Task: estimate the r2SCAN+rVV10 result for NpGaCs2Br6 (space group C2/m).
Answer: electron density-of-states effective mass 15 m0, effective density of states in the conduction band at 300 K 1.5e+21 per cm³, energy separation to the next conduction band of the same spin 0.01 eV, energy separation to the opposite-spin conduction band minimum 0.76 eV, valence-band hole effective mass 2.4 m0 and density-of-states mass md* for holes 1.3 m0